Computed values

We ran r2SCANh on Cr2(SO4)3 [No. 148] (remark: in its own antiferromagnetic order) and found that its magnetic moment per atom is 0.00 μ_B/atom.